Calculations on ErCo2Pb7 (I4/mmm) with GGA-PBE yield a formation energy of 0.13 eV per atom.

With GGA-PBEsol, we obtain for monoclinic aluminum tantalate (P2/c) a calculated smallest direct gap of 3.914 eV.

Calculations on monoclinic GeSiCSn (Cm) (-1.5% (001) biaxial strain) with PET-MAD-S 1.6 (machine-learned potential) yield an energy relative to the unstrained cell of 4.486 meV/atom and a mean in-plane stress, positive in tension of -2.696 GPa.

With MACE-MPA-0 (machine-learned potential), we obtain for In2GaAlO6 (Cm) (remark: without LO-TO splitting) a highest zone-center phonon frequency of 723 cm⁻¹.